Simulation summary

MACE-MPA-0 (machine-learned potential) predicts that trigonal BaSrAg2Ga2 (space group P-3m1, No. 164) has a formation energy of -0.35 eV per atom.

PET-MAD-S 1.6 (machine-learned potential) predicts that tetragonal RaAuSeF (space group P4/nmm, No. 129) (remark: without LO-TO splitting) has a highest zone-center phonon frequency of 240 cm⁻¹.

r²SCAN+SOC predicts that monoclinic Rb2SnMg2Te4 (space group C2/m, No. 12) has a formation energy of -0.98 eV per atom.

HSE predicts that tetragonal Lu3GaAlN5 (space group I4mm, No. 107) has a volume of 12.0 Å³ per atom.

r²SCAN predicts that trigonal EuMn2Sb2 (space group P3m1, No. 156) has a lowest optical phonon at the zone centre (negative if imaginary) of 69.62 cm⁻¹.

r²SCAN predicts that monoclinic Sn3Pb3C4Ge2 (space group Cm, No. 8) has a density of 7.699 g/cm³, a mean distance to the nearest neighbour of 2.298 Å, a lattice constant a of 6.777 Å, a lattice constant b of 11.74 Å, a lattice constant c of 6.777 Å and a β of the conventional cell of 110.4 °.

PET-OMat-S (machine-learned potential) gives cubic Pd7Al (space group Fm-3m, No. 225) a bulk modulus of 162 GPa.

HISS gives tetragonal Sc3Ru2Tl (space group P4/mmm, No. 123) a calculated band gap of 0.00 eV.

HSE gives orthorhombic HfWTi2C4 (space group Pmmm, No. 47) a volume of 10.6 Å³ per atom.

r²SCAN+rVV10 predicts that BeHgZn2S4 (space group R3m) has a hole mass (harmonic mean over directions) of 0.528 m_e.

GGA-PBEsol gives cubic CrAg3Se4 (space group P-43m, No. 215) (remark: without LO-TO splitting) a highest zone-center phonon frequency of 287 cm⁻¹.

bond-order (force field) predicts that zinc-blende CdTe (+1.6% uniaxial strain along [110], other dimensions held) has an energy relative to the unstrained cell of 1.621 meV/atom and a uniaxial stress, positive in tension of 0.945 GPa.